Simulation summary

DFT-LDA gives trigonal PtSeTe(11-20) [P3m1] (5.9 Å thin film) a DOS within ~0.2 eV of EF of 0.370 states/eV per atom. rVV10 gives trigonal SbTeBr [P3m1] a mh* (harmonic average over directions) of 0.469 mₑ.